Calculated properties

GeK6NaO8V (#2) | r2SCAN | LTC in the direction of easiest heat flow at 300 K from the phonon Boltzmann equation at the r2SCAN level 0.87 W m⁻¹ K⁻¹
BaKP (#62), temperature: 300 | r²SCAN+rVV10 | LTC in the direction of easiest heat flow at 300 K from the phonon Boltzmann equation at the r2SCAN level 1.17 W m⁻¹ K⁻¹ | isotopically pure average lattice thermal conductivity at 300 K (r2SCAN, BTE) 1.15 W m⁻¹ K⁻¹ | four-phonon contribution to the total scattering rate of heat-carrying phonons at 300 K (BTE, r2SCAN) 13.7 % | r2SCAN BTE mean free path Λ50 at 50% thermal conductivity accumulation at 300 K 13.1 nm | κL along a at 300 K (BTE, r2SCAN) 1.15 W m⁻¹ K⁻¹ | phonon thermal conductivity along b at 300 K from r²SCAN Boltzmann transport calculations 1.13 W m⁻¹ K⁻¹
BeSe2Zn (#122), temperature: 300 | r²SCAN+rVV10 | LTC in the direction of easiest heat flow at 300 K from the phonon Boltzmann equation at the r2SCAN level 18.77 W m⁻¹ K⁻¹ | isotopically pure average lattice thermal conductivity at 300 K (r2SCAN, BTE) 20.00 W m⁻¹ K⁻¹ | four-phonon contribution to the total scattering rate of heat-carrying phonons at 300 K (BTE, r2SCAN) 8.3 % | r2SCAN BTE mean free path Λ50 at 50% thermal conductivity accumulation at 300 K 175.6 nm | κL along a at 300 K (BTE, r2SCAN) 18.77 W m⁻¹ K⁻¹ | phonon thermal conductivity along b at 300 K from r²SCAN Boltzmann transport calculations 18.77 W m⁻¹ K⁻¹
CoCrO3 (#148), temperature: 300 | r2SCAN (remark: without scattering by spins) | LTC in the direction of easiest heat flow at 300 K from the phonon Boltzmann equation at the r2SCAN level 64.16 W m⁻¹ K⁻¹ | isotopically pure average lattice thermal conductivity at 300 K (r2SCAN, BTE) 58.55 W m⁻¹ K⁻¹ | κL along a at 300 K (BTE, r2SCAN) 54.96 W m⁻¹ K⁻¹ | phonon thermal conductivity along b at 300 K from r²SCAN Boltzmann transport calculations 54.96 W m⁻¹ K⁻¹ | c-axis phonon thermal conductivity κph at T = 300 K (Boltzmann transport equation, r²SCAN meta-GGA) 64.16 W m⁻¹ K⁻¹
Al3Bi4InK2Na2Sb12 (#6), temperature: 300 | r²SCAN+rVV10 | LTC in the direction of easiest heat flow at 300 K from the phonon Boltzmann equation at the r2SCAN level 1.71 W m⁻¹ K⁻¹ | isotopically pure average lattice thermal conductivity at 300 K (r2SCAN, BTE) 0.87 W m⁻¹ K⁻¹ | four-phonon contribution to the total scattering rate of heat-carrying phonons at 300 K (BTE, r2SCAN) 14.5 % | r2SCAN BTE mean free path Λ50 at 50% thermal conductivity accumulation at 300 K 15.5 nm | κL along a at 300 K (BTE, r2SCAN) 0.44 W m⁻¹ K⁻¹ | phonon thermal conductivity along b at 300 K from r²SCAN Boltzmann transport calculations 1.71 W m⁻¹ K⁻¹
chalcopyrite-type CuN2P, temperature: 300 | r2SCAN | LTC in the direction of easiest heat flow at 300 K from the phonon Boltzmann equation at the r2SCAN level 17.05 W m⁻¹ K⁻¹ | isotopically pure average lattice thermal conductivity at 300 K (r2SCAN, BTE) 15.14 W m⁻¹ K⁻¹ | four-phonon contribution to the total scattering rate of heat-carrying phonons at 300 K (BTE, r2SCAN) 18.1 % | r2SCAN BTE mean free path Λ50 at 50% thermal conductivity accumulation at 300 K 332.7 nm | κL along a at 300 K (BTE, r2SCAN) 14.12 W m⁻¹ K⁻¹ | phonon thermal conductivity along b at 300 K from r²SCAN Boltzmann transport calculations 14.12 W m⁻¹ K⁻¹
Cs2F6Sn (#164), temperature: 300 | r2SCAN | LTC in the direction of easiest heat flow at 300 K from the phonon Boltzmann equation at the r2SCAN level 1.01 W m⁻¹ K⁻¹ | isotopically pure average lattice thermal conductivity at 300 K (r2SCAN, BTE) 0.90 W m⁻¹ K⁻¹ | four-phonon contribution to the total scattering rate of heat-carrying phonons at 300 K (BTE, r2SCAN) 27.1 % | r2SCAN BTE mean free path Λ50 at 50% thermal conductivity accumulation at 300 K 5.8 nm | κL along a at 300 K (BTE, r2SCAN) 1.01 W m⁻¹ K⁻¹ | phonon thermal conductivity along b at 300 K from r²SCAN Boltzmann transport calculations 1.01 W m⁻¹ K⁻¹
Pt3Rb4S5 (#148), temperature: 300 | r2SCAN | LTC in the direction of easiest heat flow at 300 K from the phonon Boltzmann equation at the r2SCAN level 0.58 W m⁻¹ K⁻¹ | isotopically pure average lattice thermal conductivity at 300 K (r2SCAN, BTE) 0.47 W m⁻¹ K⁻¹ | four-phonon contribution to the total scattering rate of heat-carrying phonons at 300 K (BTE, r2SCAN) 9.7 % | r2SCAN BTE mean free path Λ50 at 50% thermal conductivity accumulation at 300 K 13.9 nm | κL along a at 300 K (BTE, r2SCAN) 0.58 W m⁻¹ K⁻¹ | phonon thermal conductivity along b at 300 K from r²SCAN Boltzmann transport calculations 0.58 W m⁻¹ K⁻¹